Crystal; Symmetry; Case; Functional; Remark; Result; measured
Al2InP3; P6322; -; r2SCAN meta-GGA; -; formation energy -0.2 eV/atom; -
PtS; P42/m; +1.5% (001) biaxial strain, out-of-plane dimension fixed; TASK; -; calculated smallest direct gap 0.568 eV; unstrained PtS (P42/mmc): band gap 0.64 eV (thermal gap)
WO2Cl2; Pmc21; (100) in-plane biaxial strain of -3%; rVV10; -; lowest optical phonon at the zone centre (negative if imaginary) 23.74 cm⁻¹; -
Cd6Hg2Se5Te3; P3m1; -; PET-OMat-S+D3(BJ) (machine-learned potential); -; "shear modulus (Hill average) 12.51 GPa; Young's modulus (Hill average) 34.33 GPa; elastic constant C11 61.67 GPa; elastic constant C12 37.79 GPa; elastic constant C13 33.16 GPa; elastic constant C33 70.52 GPa"; -
Li2TlAsCl6; R-3; -; MACE-MPA-0 (machine-learned potential); -; bulk modulus 17 GPa; -
MgHfZn4; P6/mmm; -; DFT-LDA; -; formation energy -0.2 eV/atom; -
MgPtTe; F-43m; -; PET-MAD-S 1.6 (machine-learned potential); -; volume 22 Å³/atom; -
BaP2B2O7; R-3m; -; r2SCAN meta-GGA; -; calculated smallest direct gap 4.780 eV; -
ZrGa2Al; I-4m2; -; HSE06 hybrid DFT; -; "elastic constant C13 45.01 GPa; elastic constant C33 216.3 GPa; elastic constant C44 90.07 GPa; Poisson's ratio (Hill average) 0.187; longitudinal speed of sound in a polycrystal 6.045 km/s; transverse speed of sound in a polycrystal 3.751 km/s"; -
Ni8AgAu; P2/m; -; HSEsol; doubtful: the cell isn't fully relaxed; "density of states within about 0.4 eV of the Fermi level 0.340 states/eV per atom; spin polarisation near the Fermi level -40.76 %; largest spin moment on one atom 0.968 μB; energy of mixing from Ni4Ag and Ni4Au in the R-3m structure -10.28 meV/atom"; -
GaAlS2; P-6m2; -; vdW-DF2; -; hole mass (harmonic mean over directions) 0.507 m_e; -
TiWP2; P-3m1; -; DFT (PBEsol); -; "lowest optical phonon at the zone centre (negative if imaginary) 205.6 cm⁻¹; resistivity from phonons at 300 K (in the basal plane) 28.86 μΩ cm; resistivity from phonons at 300 K (along c) 32.09 μΩ cm; electron-phonon coupling constant λ 0.314; electrons' mean free path at 300 K 7.024 nm"; -
CsLiTe; P4/nmm; -; PBEsol+D3(BJ); -; formation energy -1.2 eV/atom; -
SrLaAg2Sb2; P-3m1; -; PET-MAD-S 1.6 (machine-learned potential); -; volume 28 Å³/atom; -
Hf2MoSiC4; P3m1; uniaxial strain ∥ [1-100]: +1.5%; r2SCAN meta-GGA; -; mean transverse strain -0.420 %; -
In2Al2GaP4As; Imm2; -; PET-OMat-S+D3(BJ) (machine-learned potential); -; "shear modulus (Hill average) 38.47 GPa; Young's modulus (Hill average) 98.25 GPa; highest zone-centre vibration of the computed cell 441.6 cm⁻¹; energy of mixing from In2Al3P4As and In2Ga3P4As in the Imm2 structure -3.674 meV/atom; Poisson's ratio (Hill average) 0.277; Vickers hardness (empirical estimate) 5.809 GPa"; -
TaNi5; P-62m; -1.5% uniaxial strain along [0001]; r2SCAN meta-GGA; without LO-TO splitting; highest zone-center phonon frequency 311 cm-1; -
VCdI4; C2/m; -; r²SCAN+D3(BJ); -; mean electron effective mass 0.47 m_e; -
ZrTe; P4/nmm; -; HSE06 hybrid DFT; -; "density of states within about 0.4 eV of the Fermi level 0.448 states/eV per atom; highest zone-centre vibration of the computed cell 206.2 cm⁻¹"; -
Hf4ZnInN2; P-6m2; -; DFT-LDA; -; density of states within about 0.2 eV of the Fermi level 0.316 states/eV per atom; -
Ge2SSe3; Cm; (001) in-plane biaxial strain of -3.6%; PBEsol+D3(BJ); -; "energy relative to the unstrained cell 18.47 meV/atom; mean in-plane stress, positive in tension -3.327 GPa"; -
CaYIr2Rh2; Imm2; -; DFT (PBEsol); -; calculated band gap 0.0 eV; -
Sr3STe2; I4/mmm; -; SCAN+rVV10; -; mean electron effective mass 0.36 m_e; -
Au3Si; Cmmm; -; r2SCAN meta-GGA; -; formation energy 0.2 eV/atom; -